Calculated properties

## SnICl in Pnma, orthorhombic
HSE results
calculated minimum direct energy gap: 3.15 eV